Nb_i in amorphous InGaZnO4 (Fermi level in the centre of the gap) was studied in PBEsol on r2SCAN geometries (remark: not checked against measurements; a learned potential made the glass; the cell was lower at charge +4, which isn't counted), where its most stable charge state equals 5 e.

an interstitial Ir atom in hydrogenated amorphous silicon containing 10 at.% hydrogen (Fermi level in the centre of the gap) was studied in r2SCAN (remark: not checked against measurements; a learned potential made the glass; no lower charge was tried; an electronic state is unsure), where its most stable charge state equals 0.00 e.

Within PBEsol on r2SCAN geometries, an extra Hf atom in amorphous InGaZnO4 (Fermi level at mid-gap) (remark: not checked against measurements; a learned potential made the glass; the cell was lower at charge +3, which isn't counted) is found to have a most stable charge state of 4 e.

Si-site Be at a perfect (undissociated) screw dislocation in silicon (Fd-3m) (Burgers vector 1/2⟨110⟩, line along ⟨110⟩, core structure: glide set, reconstructed with a double period, one defect per 15.4 Å of line) was studied in HSE06 on r2SCAN geometries (remark: not checked against measurements), where its thermodynamically stable defect charge state at the core, midgap Fermi level equals -1 e, its equilibrium charge state q in the bulk for EF = E_VBM + Eg/2 equals -2 e, its (0/-1) transition level above the bulk valence band maximum for the defect at the dislocation core equals 0.47 eV, its (-1/-2) transition level above the bulk valence band maximum for the defect at the dislocation core equals 0.74 eV, its charge transition level ε(0/-1) in the bulk, relative to the VBM equals 0.12 eV and its charge transition level ε(-1/-2) in the bulk, relative to the VBM equals 0.40 eV.

Within PBEsol on r2SCAN geometries, an extra Ag atom in amorphous SiBCN with 8% H (Fermi level at mid-gap) (remark: not checked against measurements; the glass is a bond-switching model; no lower charge was tried; the guest binds to a flaw of the glass in some cells) is found to have a most stable charge state of -1 e.

Within PBEsol on r2SCAN geometries, an added rhodium atom in amorphous SiO2 of normal density made by bond switching (Fermi level in the centre of the gap) (remark: not checked against measurements; the glass is a bond-switching model) is found to have a most stable charge state of 0.00 e.

an added indium atom in amorphous SiOₓ at x = 1.75 (Fermi level in the centre of the gap) was studied in DD-PBE0 on r2SCAN geometries (remark: not checked against measurements; the glass is a bond-switching model), where its most stable charge state equals 1 e.

La_i in amorphous GeO2 (Fermi level in the centre of the gap) was studied in HSE06 on r2SCAN geometries (remark: not checked against measurements; a learned potential made the glass), where its most stable charge state equals 1 e.

an extra Ru atom in amorphous Sc2O3 (Fermi level at mid-gap) was studied in PBEsol on r2SCAN geometries (remark: not checked against measurements; a learned potential made the glass), where its most stable charge state equals 2 e.

Within PBEsol on r2SCAN geometries, an extra Ni atom in fluorosilicate glass (SiOF) with 7% F (Fermi level at mid-gap) (remark: not checked against measurements; the glass is a bond-switching model) is found to have a most stable charge state of 1 e.

Interstitial He at the Si core of the 90° Shockley partial in SiC (F-43m) (Burgers vector 1/6⟨112⟩, line along ⟨110⟩, glide plane (111), core structure: glide set, with the double-period reconstruction, one defect per 12.3 Å of line) was studied in HSE06 on r2SCAN geometries (remark: not checked against measurements), where its thermodynamically stable defect charge state at the core, midgap Fermi level equals 0.00 e and its equilibrium charge state q in the bulk for EF = E_VBM + Eg/2 equals 0.00 e.

Within PBEsol on r2SCAN geometries, Zn_i in amorphous Nb2O5 (Fermi level in the centre of the gap) (remark: not checked against measurements; a learned potential made the glass) is found to have a most stable charge state of 2 e.

an extra Be atom in organosilicate glass (SiCOH) with CH2 as a quarter of its bridges (Fermi level at mid-gap) was studied in r2SCAN (remark: not checked against measurements; the glass is a bond-switching model; no lower charge was tried), where its most stable charge state equals 0.00 e.

B-site Ni at a perfect (undissociated) screw dislocation in boron nitride (F-43m) (1/2⟨110⟩ Burgers vector, ⟨110⟩ line direction, most stable core configuration found, defect spacing 10.2 Å along the line) was studied in HSE06 on r2SCAN geometries (remark: not checked against measurements), where its thermodynamically stable defect charge state at the core, midgap Fermi level equals -1 e, its equilibrium charge state q in the bulk for EF = E_VBM + Eg/2 equals -1 e, its (0/-1) transition level above the bulk valence band maximum for the defect at the dislocation core equals 2.48 eV, its charge transition level ε(+1/0) in the bulk, relative to the VBM equals 0.13 eV, its charge transition level ε(0/-1) in the bulk, relative to the VBM equals 2.73 eV and its charge transition level ε(-1/-2) in the bulk, relative to the VBM equals 5.11 eV.

Within HSE06 on r2SCAN geometries, As_N at an a-type edge threading dislocation in gallium(III) nitride (P6_3mc) (Burgers vector 1/3⟨11-20⟩, line along [0001], glide plane (1-100), core structure: 8 ring, one defect per 10.4 Å of line) (remark: not checked against measurements) is found to have a thermodynamically stable defect charge state at the core, midgap Fermi level of 0.00 e, an equilibrium charge state q in the bulk for EF = E_VBM + Eg/2 of 0.00 e, a (+2/0) transition level above the bulk valence band maximum for the defect at the dislocation core of 1.52 eV, a (0/-2) transition level above the bulk valence band maximum for the defect at the dislocation core of 2.51 eV and a charge transition level ε(+1/0) in the bulk, relative to the VBM of 0.36 eV.

an extra Ni atom in amorphous GeS2 (Fermi level at mid-gap) was studied in DD-PBE0 on r2SCAN geometries (remark: not checked against measurements; a learned potential made the glass; the guest binds to a flaw of the glass in some cells), where its most stable charge state equals 0.00 e.

In replacing Ge at the 90° Lomer dislocation in germanium (Fd-3m) (Burgers vector 1/2⟨110⟩, line along ⟨110⟩, glide plane (001), core structure: 5/7 ring, one defect per 16.1 Å of line) was studied in HSE06 on r2SCAN geometries (remark: not checked against measurements; an electronic state is unsure; the crystal between the cell's cores is strongly sheared), where its equilibrium charge state q at the dislocation core for EF = E_VBM + 12% of Eg equals -1 e and its ground-state charge of the defect in bulk material away from the dislocation, Fermi level 12% of the gap above the valence band edge equals -1 e.

Zn_i in amorphous GeO2 (Fermi level in the centre of the gap) was studied in HSE06 on r2SCAN geometries (remark: not checked against measurements; a learned potential made the glass), where its most stable charge state equals 2 e.

B substituting for Ga at the As core of the full 60° dislocation in gallium(III) arsenide (F-43m) (Burgers vector 1/2⟨110⟩, line along ⟨110⟩, glide plane (111), core structure: glide set, with a 5/7 ring and a single period, one defect per 16.0 Å of line) was studied in HSE06 on r2SCAN geometries (remark: not checked against measurements), where its thermodynamically stable defect charge state at the core, midgap Fermi level equals 0.00 e and its equilibrium charge state q in the bulk for EF = E_VBM + Eg/2 equals 0.00 e.

Within r2SCAN, Au_i in amorphous InGaZnO4 (Fermi level in the centre of the gap) (remark: not checked against measurements; a learned potential made the glass) is found to have a most stable charge state of 1 e.

In_i in amorphous Zr2Al2O7 (Fermi level in the centre of the gap) was studied in PBEsol on r2SCAN geometries (remark: not checked against measurements; a learned potential made the glass), where its most stable charge state equals 3 e.

Sn_i in amorphous Si4O5N2 (Fermi level in the centre of the gap) was studied in r2SCAN+rVV10 on r2SCAN geometries (remark: not checked against measurements; a learned potential made the glass; no lower charge was tried), where its most stable charge state equals 0.00 e.

an extra Ni atom in amorphous HfSiO4 (Fermi level at mid-gap) was studied in DD-PBE0 on r2SCAN geometries (remark: not checked against measurements; a learned potential made the glass), where its most stable charge state equals 2 e.

Within HSE06 on r2SCAN geometries, substitutional Cu on the In site at the In-core 30° Shockley partial in indium(III) phosphide (F-43m) (Burgers vector 1/6⟨112⟩, line along ⟨110⟩, glide plane (111), core structure: glide set, with its core atoms paired along the line, one defect per 16.7 Å of line) (remark: not checked against measurements) is found to have an equilibrium charge state q at the dislocation core for EF = E_VBM + 65% of Eg of 0.00 e, a ground-state charge of the defect in bulk material away from the dislocation, Fermi level 65% of the gap above the valence band edge of -2 e, a charge transition level ε(0/-1) in the bulk, relative to the VBM of 0.21 eV and a charge transition level ε(-1/-2) in the bulk, relative to the VBM of 0.65 eV.